First-principles data

DFT-LDA gives Ba2H3NO6 in P-62m (at the lattice parameters of Sr2H3NO6) an average electron effective mass of 3.32 m₀. r2SCAN+SOC predicts that tetragonal BaO3Ti in P4mm has an average electron effective mass of 0.67 m₀. In the lab, it shows an electron mass of 6.5 m_e (n-type). DFT (PBEsol) predicts that Ca2Ta2O7 in Fd-3m (+0.75% biaxial strain in the (111) plane) has an average electron effective mass of 0.70 m₀. DFT (PBEsol) predicts that AlAsGa4P4 in Imm2 (+0.8% isotropic strain within the (001) plane) has an average electron effective mass of 0.31 m₀. rev-vdW-DF2 gives BiGe2Sb3Te8 in Pm (remark: doubtful: the gap is so narrow that the bands may be inverted) an average electron effective mass of 0.12 m₀. DFT (PBEsol) gives LaO9Ta3 in C2/m (uniaxial strain ε = -1.6% along [001]) (remark: doubtful) an average electron effective mass of 0.46 m₀. DFT (PBEsol) gives AlB2GaN4 in R3m an average electron effective mass of 0.41 m₀. DFT (PBEsol) predicts that a two-dimensional crystal of BiSbSeTe2 (strained -3% along both in-plane axes) has an average electron effective mass of 0.10 m₀.